DFT results

Ni₃Mo₄ (P6/mmm, no. 191) by SCAN => electronic density of states near the Fermi level (within about 0.2 eV) 1.104 states/eV per atom
TiRh2Al (Fm-3m) by GGA-PBEsol => electronic density of states near the Fermi level (within about 0.2 eV) 0.834 states/eV per atom, mean Fermi velocity ⟨vF⟩ 2.612 10⁵ m/s
GaAgSc (P6̄m2, no. 187) by LDA (VWN) => electronic density of states near the Fermi level (within about 0.2 eV) 0.748 states/eV per atom, mean Fermi velocity ⟨vF⟩ 4.228 10⁵ m/s
SnRh₃ (I4/mmm, no. 139) by GGA-PBEsol => electronic density of states near the Fermi level (within about 0.2 eV) 1.297 states/eV per atom, mean Fermi velocity ⟨vF⟩ 2.046 10⁵ m/s
Hg5S4Se (I4/mmm) by r2SCAN meta-GGA => electronic density of states near the Fermi level (within about 0.2 eV) 0.443 states/eV per atom
Zr4O2SbS (P-6m2), on the lattice of Zr4C2SbS by HSE06 hybrid DFT => electronic density of states near the Fermi level (within about 0.2 eV) 0.501 states/eV per atom
titanium arsenide (P6₃/mmc, no. 194), +1.5% uniaxial strain along [11-20] by r2SCAN meta-GGA => electronic density of states near the Fermi level (within about 0.2 eV) 0.470 states/eV per atom, strain energy 1.884 meV per atom, uniaxial stress (tension positive) 2.305 GPa
CaLa2Se3 (P-3m1), on the lattice of BaLa2Se3 by DFT-LDA => electronic density of states near the Fermi level (within about 0.2 eV) 0.495 states/eV per atom
Tl₂VF₄ (I4/mmm, no. 139), +2.4% biaxial strain in the (001) plane by rMS-RPBEl => electronic density of states near the Fermi level (within about 0.2 eV) 0.241 states/eV per atom, degree of spin polarisation around EF 95.76 %, largest local magnetic moment (spin contribution) 2.657 Bohr magnetons
Pd₂LaSi (R3̄m, no. 166) by GGA-PBEsol => electronic density of states near the Fermi level (within about 0.2 eV) 0.514 states/eV per atom, mean Fermi velocity ⟨vF⟩ 5.744 10⁵ m/s, Hill shear modulus 27.97 GPa, polycrystalline Young's modulus (Hill) 77.23 GPa, elastic constant C11 170.3 GPa, elastic constant C12 87.92 GPa
CaScSe2 (P4/mmm), on the lattice of CaYSe2 by HSE06 hybrid DFT => electronic density of states near the Fermi level (within about 0.2 eV) 0.366 states/eV per atom, mean Fermi velocity ⟨vF⟩ 6.037 10⁵ m/s
Fe₃Mn (Pm3̄m, no. 221) by WC => electronic density of states near the Fermi level (within about 0.2 eV) 1.458 states/eV per atom, mean Fermi velocity ⟨vF⟩ 2.252 10⁵ m/s, degree of spin polarisation around EF -23.65 %, largest local magnetic moment (spin contribution) 2.970 Bohr magnetons
Nb₂W₂CN₃ (Amm2, no. 38), on the lattice of Ta2Nb2CN3 by HISS => electronic density of states near the Fermi level (within about 0.2 eV) 0.197 states/eV per atom
Cu₂YBaGe₂ (P3̄m1, no. 164) by r2SCAN meta-GGA => electronic density of states near the Fermi level (within about 0.2 eV) 0.446 states/eV per atom, orientationally averaged unscreened plasma frequency 3.126 eV, free-carrier plasma energy in the ab plane 3.331 eV, unscreened plasma frequency along c 2.668 eV, bulk resistivity × MFP, directional mean 24.12 10⁻¹⁶ Ω m², ab-plane ρ × λ 22.47 10⁻¹⁶ Ω m²
PtSe (R3m, no. 160), +3% biaxial strain in the (0001) plane, other dimensions held by MS-B86bl => electronic density of states near the Fermi level (within about 0.2 eV) 0.508 states/eV per atom
Sn₂Hf (Cmcm, no. 63), -2.25% biaxial strain in the (001) plane, other dimensions held by r2SCAN meta-GGA => electronic density of states near the Fermi level (within about 0.2 eV) 0.312 states/eV per atom, strain energy 14.72 meV per atom, ⟨σ∥⟩ (tension positive) -4.848 GPa
ZrTiS₂Se₂ (P3̄m1, no. 164), at 6 GPa by LDA+SOC => electronic density of states near the Fermi level (within about 0.2 eV) 0.233 states/eV per atom
LaHg3Al (I4mm) by WC => electronic density of states near the Fermi level (within about 0.2 eV) 0.431 states/eV per atom
Ag₃Ni₂ (R3̄m, no. 166) by PBEsol+SOC => electronic density of states near the Fermi level (within about 0.2 eV) 0.872 states/eV per atom, maximum magnitude of the site-projected orbital moment 0.045 Bohr magnetons
Zr₃Al (Pmm2, no. 25), on the lattice of MgZr3 by GGA-PBEsol => electronic density of states near the Fermi level (within about 0.2 eV) 1.018 states/eV per atom, mean Fermi velocity ⟨vF⟩ 2.366 10⁵ m/s, orientationally averaged unscreened plasma frequency 3.253 eV, bulk resistivity × MFP, directional mean 14.07 10⁻¹⁶ Ω m²
Zn₂Ni₂NbTi (P3̄m1, no. 164), +1% uniaxial strain along [1-100] by r2SCAN+rVV10 => electronic density of states near the Fermi level (within about 0.2 eV) 0.415 states/eV per atom, strain energy 0.947 meV per atom, uniaxial stress (tension positive) 2.344 GPa
AlWS₄ (Cmmm, no. 65), +3.6% shear strain between [100] and [001] by r2SCAN meta-GGA => electronic density of states near the Fermi level (within about 0.2 eV) 0.572 states/eV per atom, strain energy 5.276 meV per atom, shear stress τ 2.458 GPa
MoTiNb₂ (F4̄3m, no. 216), on the lattice of Nb2WMo by GGA-PBEsol => electronic density of states near the Fermi level (within about 0.2 eV) 1.452 states/eV per atom, mean Fermi velocity ⟨vF⟩ 4.555 10⁵ m/s
Cu₃Ti (P6₃/mmc, no. 194) by r2SCAN meta-GGA => electronic density of states near the Fermi level (within about 0.2 eV) 0.912 states/eV per atom